Calculated properties

With r2SCAN+SOC, we obtain for Ge4C (R3m) (+1% biaxial strain in the (0001) plane) a volume of 18.7 Å³/atom.

Calculations on MgMnTeO6 (P312) with hybrid DFT (HSE06) (remark: not the ground state) yield a magnetic moment of 0.33 μB/atom.

Calculations on Ta2CuAl (I4/mmm) with DFT (r2SCAN) yield a resistivity times mean free path, ρλ (along c) of 29.67 10⁻¹⁶ Ω m².

Calculations on Bi2ScAlO6 (R3) (-0.75% biaxial strain in the (0001) plane) with r2SCAN+D3(BJ) (remark: without LO-TO splitting) yield a highest zone-center phonon of 734 cm-1.

With DFT (PBEsol), we obtain for HfMnPt2 (I4/mmm) a volume of 15.6 Å³/atom.

With BEEF-vdW, we obtain for K2BaS2 (I4/mmm) a hole mass (harmonic mean over directions) of 6.790 m_e.

Calculations on BaCuSn (P-6m2) with SevenNet-0 (machine-learned potential) yield an elastic constant C44 of 14.35 GPa, a Poisson's ratio (Hill average) of 0.342, a longitudinal speed of sound in a polycrystal of 3.149 km/s, a transverse speed of sound in a polycrystal of 1.545 km/s and an elastic Debye temperature of 164.7 K.

Calculations on Co2NiGe2 (R3m) (at 4 GPa) with DFT (r2SCAN) (remark: without LO-TO splitting) yield a highest zone-center phonon of 287 cm-1.